First-principles data

We ran r2SCAN+rVV10 on one CH4 molecule in glassy SiO2 (transition state at a single cell's bottleneck: centre to nearest atom of the empty glass 2.26 Å, ring composition 7 Si and 7 O, shortest guest–glass separation H···O 2.13 Å) (remark: a learned potential made the glass) and found that its harmonic wavenumber of the guest with the glass held still (highest mode) is 3360 cm-1, its harmonic wavenumber of the guest with the glass held still (2nd highest mode) is 3190 cm-1, its harmonic wavenumber of the guest with the glass held still (3rd highest mode) is 3180 cm-1, its harmonic wavenumber of the guest with the glass held still (4th highest mode) is 3070 cm-1, its harmonic wavenumber of the guest with the glass held still (5th highest mode) is 1580 cm-1 and its harmonic wavenumber of the guest with the glass held still (6th highest mode) is 1550 cm-1.

We ran ωB97M-V/SMD//B3LYP-D4 on Si nitride Si-N bond cleavage by NH2O⁻ (Si(NH2)2(OH)-NHSiH3 cluster, aqueous phase) (with 3 extra explicit water molecules and 1 M etchant, via an associative route) (remark: this method missed its lab check) and found that its electronic energy of the product complex relative to the separated reactants is -77.9 kJ/mol.

We ran HISS on a Si dangling bond (backed by two N and one O) near the interface of SiO2 on Si3N4 (0.7 angstroms inside the Si3N4 (amorphous) from interface 2) (remark: one site in one model; shallow levels aren't counted; its depth differs with its charge) and found that its stable charge with the Fermi level at the VBM of amorphous Si3N4 is 1 e and its stable charge with the Fermi level at the CBM of amorphous Si3N4 is -1 e.

We ran ωB97X-D3(BJ) on the TS of the protolysis TiF4(g) + HN(CH3)2(g) → Ti(N(CH3)2)F3(g) + HF(g) (singlet reaction channel) and found that its Ti-F distance (breaking bond) is 2.50 Å, its Ti-F Mayer bond order (breaking bond) is 0.25, its H-N distance (breaking bond) is 1.62 Å, its H-N Mayer bond order (breaking bond) is 0.14, its Ti-N distance (forming bond) is 1.91 Å and its Ti-N Mayer bond order (forming bond) is 0.95.

We ran ωB97M-V//PBE0-D3(BJ) on the gas-phase reaction Mo(NtBu)2(StBu)2 + NH3 → Mo(NtBu)2(NH2)(StBu) + tBuSH (remark: not checked against measurements) and found that its reaction enthalpy at 298 K is 46.0 kJ/mol, its Gibbs energy of reaction at 298 K and 1 bar is 31 kJ/mol, its Gibbs energy of reaction at 500 K and 1 bar is 18 kJ/mol and its Gibbs energy of reaction at 700 K and 1 bar is 3 kJ/mol.

We ran r2SCAN+rVV10 on Ga adatom on pristine freestanding monolayer h-BN (remark: not checked against measurements) and found that its barrier to pass through the sheet from where it lands is 7.11 eV.

When a Sn-for-Al substitution (Sn_Al) in ordered Sc0.125Al0.875N (Cm) (ordered compound, not a random alloy, Wyckoff site 2a, 4 × N at d_avg = 1.91 Å) is calculated with DD-RSH-CAM (remark: a further charge may be stable; this method missed its lab check), the highest stable charge is 1 e.

When interstitial molecular O2 in amorphous gallium zinc oxide (Ga:Zn = 2:1) (next to a void, where at charge 0 it settles as molecular O2 in the triplet state, both O atoms lacking bonds to metal cations) is calculated with HSE06 (remark: a learned potential made the glass; not checked against measurements, and a related check on crystals missed; one site in one model), the effective correlation energy U is -0.17 eV.

We ran PBEsol on HSE06 geometries on Au at an interstitial site (Au_i) in Si (charge 0, spin 1/2, about Td symmetry, nucleus: Si with 4 Si at 2.35 to 2.36 Å, 4.55 Å from the atom with the most spin, mean of 12 alike) (remark: this charge is never the stable one; probably depends on the cell's size; the isotropic part lacks core polarization) and found that its isotropic ²⁹Si hyperfine coupling a is -1.07 MHz and its axial ²⁹Si hyperfine coupling b (A∥ = a + 2b) is -0.76 MHz.

We ran LDA on r2SCAN+rVV10 geometries on an unsupported 6-cation-layer HfO2 (001) slab cleaved from the monoclinic P21/c phase (2×1 cell, bare, doped with 2 Al for Hf and 1 O vacancy per 53 Å² cell, dopants in the outermost cation layer) (remark: not checked against measurements) and found that its solution energy (taking up corundum and giving off monoclinic HfO2) is 0.157 eV per Al and its change on doping in the vacuum-level step (face near the dopants minus far face) is 0.35 eV.

We ran transition-state theory on rev-vdW-DF2//r2SCAN+rVV10 on (1,3-cyclohexadiene)(p-cymene)ruthenium adsorbed on a-Al2O3 with a surface OH coverage of 7.2 per nm² (10 Pa gas pressure, 1.11 nm² cell) (remark: not checked against measurements; includes a surface proton's move; one patch of a glass that a learned potential made; the slab has a lower form) and found that its log10 of the equilibrium fractional coverage by the intact molecule, ignoring reactions (250 °C) is -5.1.

We ran rev-vdW-DF2 on CH2CC adsorbed on Ru(10-11) and found that its net Bader charge on the adsorbate is -0.77 e, its work function change on adsorption (one adsorbate per 0.93 nm²) is -0.25 eV and its highest harmonic wavenumber of the adsorbate is 3094 cm-1.